When SiH4 adsorbed on Si-terminated C54 TiSi2(111) with 8.8 × 10¹⁴ atoms/cm² of predeposited Si (1.36 nm² cell) is calculated with rev-vdW-DF2, the d(Si–H) in the adsorbate is 1.49 Å.